First-principles data

low-density non-crystalline InGaZnO4 (mass density 4.75 g/cm³), In atom (neighbours O at 2.09, 2.11, 2.12 and 2.22 Å; nearest metal Ga at 3.08 Å; 1.76 Å from the defect) at an O vacancy (charge +1; the missing O was bonded to 1 In and 2 Ga; nearest metals In at 1.8 Å, Ga at 1.8 Å, Ga at 2.8 Å, Ga at 3.2 Å and Zn at 3.6 Å) | r2SCAN meta-GGA (remark: not checked against measurements; a learned potential made the glass; this method's Ga and In couplings were 30 to 70% too small in two measured radicals; the isotropic part lacks core polarization; this form is never the stable one in HSE06) | ¹¹⁵In Fermi contact hyperfine coupling: 1352 MHz | ¹¹⁵In hyperfine coupling tensor principal component (smallest in magnitude): 1302 MHz | intermediate-magnitude principal value of the ¹¹⁵In hyperfine tensor: 1308 MHz | ¹¹⁵In hyperfine interaction along the principal axis of strongest coupling: 1446 MHz
amorphous In-Ga oxide (In:Ga = 1:1), In atom (neighbours O at 2.11, 2.19, 2.21, 2.24, 2.28, 2.50 and 2.53 Å; nearest metal In at 3.10 Å; 5.0 Å from the defect) at an O vacancy holding two H (charge +1; as H2; the missing O was bonded to 1 In and 2 Ga; nearest metals Ga at 1.8 Å, In at 2.1 Å, Ga at 3.0 Å, Ga at 3.0 Å and Ga at 3.2 Å) | LAK on r²SCAN geometries (remark: not checked against measurements; a learned potential made the glass; it may ionize in a larger cell; the isotropic part lacks core polarization; this form is never the stable one in HSE06) | ¹¹⁵In Fermi contact hyperfine coupling: 153 MHz | ¹¹⁵In hyperfine coupling tensor principal component (smallest in magnitude): 151 MHz | intermediate-magnitude principal value of the ¹¹⁵In hyperfine tensor: 152 MHz | ¹¹⁵In hyperfine interaction along the principal axis of strongest coupling: 157 MHz
amorphous In-Ga-Zn oxide (In:Ga:Zn = 4:2:3), In atom (neighbours O at 2.09, 2.11, 2.16, 2.18 and 2.20 Å; nearest metal In at 3.22 Å; 4.87 Å from the defect) at an O vacancy (charge +1; the missing O was bonded to 3 In; nearest metals In at 1.9 Å, In at 2.2 Å, In at 2.3 Å, Ga at 3.0 Å and Zn at 3.1 Å) | r2SCAN meta-GGA (remark: not checked against measurements; a learned potential made the glass; it may ionize in a larger cell; this method's Ga and In couplings were 30 to 70% too small in two measured radicals; the isotropic part lacks core polarization; this form is never the stable one in HSE06) | ¹¹⁵In Fermi contact hyperfine coupling: 129 MHz | ¹¹⁵In hyperfine coupling tensor principal component (smallest in magnitude): 125 MHz | intermediate-magnitude principal value of the ¹¹⁵In hyperfine tensor: 126 MHz | ¹¹⁵In hyperfine interaction along the principal axis of strongest coupling: 136 MHz
amorphous indium-gallium oxide (2:1 In:Ga), In atom (neighbours O at 2.06, 2.09, 2.13, 2.15 and 2.18 Å; nearest metal Ga at 2.88 Å; 4.7 Å from the defect) at an O vacancy holding one H (charge 0; as H on metal; the missing O was bonded to 2 In and 1 Ga; nearest metals In at 1.9 Å, In at 2.0 Å, Ga at 2.7 Å, In at 3.4 Å and In at 3.6 Å) | HSE06 on r²SCAN geometries (remark: not checked against measurements; a learned potential made the glass; it may ionize in a larger cell; this method's Ga and In couplings were 30 to 70% too small in two measured radicals; the isotropic part lacks core polarization; this form is never the stable one in HSE06) | ¹¹⁵In Fermi contact hyperfine coupling: 126 MHz | ¹¹⁵In hyperfine coupling tensor principal component (smallest in magnitude): 125 MHz | intermediate-magnitude principal value of the ¹¹⁵In hyperfine tensor: 125 MHz | ¹¹⁵In hyperfine interaction along the principal axis of strongest coupling: 128 MHz
amorphous InGaZnO_x (In/Ga/Zn molar ratio 1/2/1), In atom (neighbours O at 2.09, 2.18, 2.20, 2.22 and 2.23 Å; nearest metal Ga at 3.26 Å; 2.3 Å from the defect) at an O vacancy (charge +1; the missing O was bonded to 2 In and 1 Ga; nearest metals Ga at 1.9 Å, In at 2.2 Å, In at 2.3 Å, Zn at 2.9 Å and In at 3.7 Å) | LAK on r²SCAN geometries (remark: not checked against measurements; a learned potential made the glass; the isotropic part lacks core polarization; this form is never the stable one in HSE06) | ¹¹⁵In Fermi contact hyperfine coupling: 128 MHz | ¹¹⁵In hyperfine coupling tensor principal component (smallest in magnitude): 118 MHz | intermediate-magnitude principal value of the ¹¹⁵In hyperfine tensor: 119 MHz | ¹¹⁵In hyperfine interaction along the principal axis of strongest coupling: 149 MHz
amorphous InGaZnO_x (In/Ga/Zn molar ratio 1/3/6), In atom (neighbours O at 2.07, 2.13, 2.23, 2.25, 2.26 and 2.27 Å; nearest metal Ga at 3.06 Å; 4.51 Å from the defect) at an O vacancy (charge +1; the missing O was bonded to 1 Ga and 3 Zn; nearest metals Ga at 1.8 Å, Zn at 1.9 Å, Zn at 2.1 Å, Zn at 2.6 Å and Ga at 3.1 Å) | HSE06 on r²SCAN geometries (remark: not checked against measurements; a learned potential made the glass; this method's Ga and In couplings were 30 to 70% too small in two measured radicals; the isotropic part lacks core polarization; this form is never the stable one in HSE06) | ¹¹⁵In Fermi contact hyperfine coupling: 101 MHz | ¹¹⁵In hyperfine coupling tensor principal component (smallest in magnitude): 97.0 MHz | intermediate-magnitude principal value of the ¹¹⁵In hyperfine tensor: 97.0 MHz | ¹¹⁵In hyperfine interaction along the principal axis of strongest coupling: 108 MHz
amorphous InGaZnO_x (In/Ga/Zn molar ratio 1/1/2), In atom (neighbours O at 2.10, 2.16, 2.17, 2.18, 2.23 and 2.30 Å; nearest metal Zn at 3.11 Å; 3.36 Å from the defect) at interstitial H (charge 0; as H on metal; nearest metals Zn at 1.7 Å, In at 1.8 Å, Zn at 2.7 Å, Ga at 3.3 Å and In at 3.4 Å) | LAK on r²SCAN geometries (remark: a learned potential made the glass; the structure isn't a minimum in HSE06; the isotropic part lacks core polarization; this form is never the stable one in HSE06) | ¹¹⁵In Fermi contact hyperfine coupling: -80.9 MHz | ¹¹⁵In hyperfine coupling tensor principal component (smallest in magnitude): -79.7 MHz | intermediate-magnitude principal value of the ¹¹⁵In hyperfine tensor: -81.1 MHz | ¹¹⁵In hyperfine interaction along the principal axis of strongest coupling: -81.9 MHz
amorphous In-Ga oxide (In:Ga = 1:2), In atom (neighbours O at 1.99, 2.04 and 2.10 Å; nearest metal Ga at 2.82 Å; 2.17 Å from the defect) with the most spin in its sphere at an O vacancy (charge +1; the missing O was bonded to 1 In and 2 Ga; nearest metals Ga at 1.5 Å, Ga at 2.1 Å, In at 2.2 Å, Ga at 3.4 Å and Ga at 3.4 Å) | LAK on r²SCAN geometries (remark: not checked against measurements; a learned potential made the glass; the isotropic part lacks core polarization; this form is never the stable one in HSE06) | ¹¹⁵In Fermi contact hyperfine coupling: 1628 MHz | ¹¹⁵In hyperfine coupling tensor principal component (smallest in magnitude): 1528 MHz | intermediate-magnitude principal value of the ¹¹⁵In hyperfine tensor: 1531 MHz | ¹¹⁵In hyperfine interaction along the principal axis of strongest coupling: 1827 MHz
amorphous InGaZnO_x (In/Ga/Zn molar ratio 5/1/6), In atom (neighbours O at 1.98, 2.10, 2.10, 2.28 and 2.56 Å; nearest metal Ga at 3.08 Å; 2.72 Å from the defect) at an O vacancy holding one H (charge 0; as H on metal; the missing O was bonded to 3 In and 1 Ga; nearest metals In at 2.2 Å, Ga at 2.5 Å, In at 2.7 Å, In at 2.9 Å and Zn at 3.4 Å) | LAK on r²SCAN geometries (remark: not checked against measurements; a learned potential made the glass; it may ionize in a larger cell; the isotropic part lacks core polarization; this form is never the stable one in HSE06) | ¹¹⁵In Fermi contact hyperfine coupling: 70.8 MHz | ¹¹⁵In hyperfine coupling tensor principal component (smallest in magnitude): 69.2 MHz | intermediate-magnitude principal value of the ¹¹⁵In hyperfine tensor: 69.9 MHz | ¹¹⁵In hyperfine interaction along the principal axis of strongest coupling: 73.3 MHz
amorphous InGaZnO_x (In/Ga/Zn molar ratio 3/1/1), In atom (neighbours O at 2.07, 2.07, 2.11, 2.16 and 2.23 Å; nearest metal In at 3.21 Å; 4.39 Å from the defect) at an O vacancy holding one H (charge 0; as H on metal; the missing O was bonded to 3 In and 1 Ga; nearest metals Ga at 1.6 Å, In at 2.3 Å, In at 2.5 Å, In at 3.6 Å and Ga at 3.8 Å) | HSE06 on r²SCAN geometries (remark: not checked against measurements; a learned potential made the glass; it may ionize in a larger cell; this method's Ga and In couplings were 30 to 70% too small in two measured radicals; the isotropic part lacks core polarization; this form is never the stable one in HSE06) | ¹¹⁵In Fermi contact hyperfine coupling: 131 MHz | ¹¹⁵In hyperfine coupling tensor principal component (smallest in magnitude): 128 MHz | intermediate-magnitude principal value of the ¹¹⁵In hyperfine tensor: 129 MHz | ¹¹⁵In hyperfine interaction along the principal axis of strongest coupling: 135 MHz
amorphous In-Zn oxide (In:Zn = 2:1), In atom (neighbours O at 2.01, 2.11, 2.13 and 2.22 Å; nearest metal In at 3.15 Å; 2.02 Å from the defect) at an O vacancy (charge +1; the missing O was bonded to 2 In and 1 Zn; nearest metals Zn at 2.0 Å, In at 2.0 Å, In at 2.0 Å, In at 3.6 Å and Zn at 3.6 Å) | r2SCAN meta-GGA (remark: not checked against measurements; a learned potential made the glass; the structure isn't a minimum in HSE06; it may ionize in a larger cell; this method's Ga and In couplings were 30 to 70% too small in two measured radicals; the isotropic part lacks core polarization; this form is never the stable one in HSE06) | ¹¹⁵In Fermi contact hyperfine coupling: 156 MHz | ¹¹⁵In hyperfine coupling tensor principal component (smallest in magnitude): 142 MHz | intermediate-magnitude principal value of the ¹¹⁵In hyperfine tensor: 144 MHz | ¹¹⁵In hyperfine interaction along the principal axis of strongest coupling: 182 MHz
amorphous indium-zinc oxide (1:3 In:Zn), In atom (neighbours O at 2.12, 2.16, 2.21 and 2.24 Å; nearest metal Zn at 3.02 Å; 1.76 Å from the defect) with the most spin in its sphere at an O vacancy (charge +1; the missing O was bonded to 2 In and 2 Zn; nearest metals In at 1.8 Å, Zn at 2.3 Å, In at 2.6 Å, Zn at 3.2 Å and Zn at 3.3 Å) | r2SCAN meta-GGA (remark: not checked against measurements; a learned potential made the glass; it may ionize in a larger cell; this method's Ga and In couplings were 30 to 70% too small in two measured radicals; the isotropic part lacks core polarization; this form is never the stable one in HSE06) | ¹¹⁵In Fermi contact hyperfine coupling: 3999 MHz | ¹¹⁵In hyperfine coupling tensor principal component (smallest in magnitude): 3914 MHz | intermediate-magnitude principal value of the ¹¹⁵In hyperfine tensor: 3918 MHz | ¹¹⁵In hyperfine interaction along the principal axis of strongest coupling: 4165 MHz
amorphous In-Ga-Zn oxide (In:Ga:Zn = 4:1:1), In atom (neighbours O at 2.15, 2.18, 2.19, 2.23, 2.23 and 2.32 Å; nearest metal Zn at 3.15 Å; 3.06 Å from the defect) at interstitial H (charge 0; as H on metal; nearest metals Zn at 2.0 Å, In at 2.2 Å, Zn at 2.6 Å, In at 2.8 Å and In at 3.1 Å) | LAK on r²SCAN geometries (remark: a learned potential made the glass; the structure isn't a minimum in HSE06; the isotropic part lacks core polarization; this form is never the stable one in HSE06) | ¹¹⁵In Fermi contact hyperfine coupling: -28.3 MHz | ¹¹⁵In hyperfine coupling tensor principal component (smallest in magnitude): -27.1 MHz | intermediate-magnitude principal value of the ¹¹⁵In hyperfine tensor: -28.5 MHz | ¹¹⁵In hyperfine interaction along the principal axis of strongest coupling: -29.2 MHz
amorphous InGaZnO_x (In/Ga/Zn molar ratio 2/1/3), In atom (neighbours O at 2.07, 2.09 and 2.12 Å; nearest metal In at 3.22 Å; 1.4 Å from the defect) with the most spin in its sphere at an O vacancy (charge +1; the missing O was bonded to 1 In and 2 Zn; nearest metals In at 1.4 Å, Zn at 2.5 Å, Zn at 2.8 Å, In at 3.0 Å and Zn at 3.2 Å) | LAK on r²SCAN geometries (remark: not checked against measurements; a learned potential made the glass; the isotropic part lacks core polarization; this form is never the stable one in HSE06) | ¹¹⁵In Fermi contact hyperfine coupling: 4194 MHz | ¹¹⁵In hyperfine coupling tensor principal component (smallest in magnitude): 4094 MHz | intermediate-magnitude principal value of the ¹¹⁵In hyperfine tensor: 4095 MHz | ¹¹⁵In hyperfine interaction along the principal axis of strongest coupling: 4394 MHz
amorphous InGaZnO_x (In/Ga/Zn molar ratio 1/3/2), In atom (neighbours O at 2.10, 2.10, 2.10, 2.15 and 2.27 Å; nearest metal Ga at 2.98 Å; 4.73 Å from the defect) at an O vacancy (charge +1; the missing O was bonded to 1 In and 2 Ga; nearest metals In at 2.1 Å, Ga at 2.1 Å, Ga at 2.8 Å, Ga at 3.2 Å and Ga at 3.3 Å) | HSE06 on r²SCAN geometries (remark: not checked against measurements; a learned potential made the glass; it may ionize in a larger cell; this method's Ga and In couplings were 30 to 70% too small in two measured radicals; the isotropic part lacks core polarization; this form is never the stable one in HSE06) | ¹¹⁵In Fermi contact hyperfine coupling: 262 MHz | ¹¹⁵In hyperfine coupling tensor principal component (smallest in magnitude): 258 MHz | intermediate-magnitude principal value of the ¹¹⁵In hyperfine tensor: 258 MHz | ¹¹⁵In hyperfine interaction along the principal axis of strongest coupling: 271 MHz
amorphous indium-zinc oxide (5:1 In:Zn), In atom (neighbours O at 2.09, 2.11, 2.12, 2.15 and 2.17 Å; nearest metal In at 3.13 Å; 4.98 Å from the defect) at an O vacancy (charge +1; the missing O was bonded to 1 In and 2 Zn; nearest metals Zn at 1.8 Å, In at 2.0 Å, Zn at 2.3 Å, In at 3.1 Å and In at 3.6 Å) | HSE06 on r²SCAN geometries (remark: not checked against measurements; a learned potential made the glass; it may ionize in a larger cell; this method's Ga and In couplings were 30 to 70% too small in two measured radicals; the isotropic part lacks core polarization; this form is never the stable one in HSE06) | ¹¹⁵In Fermi contact hyperfine coupling: 66.7 MHz | ¹¹⁵In hyperfine coupling tensor principal component (smallest in magnitude): 63.9 MHz | intermediate-magnitude principal value of the ¹¹⁵In hyperfine tensor: 64.3 MHz | ¹¹⁵In hyperfine interaction along the principal axis of strongest coupling: 71.9 MHz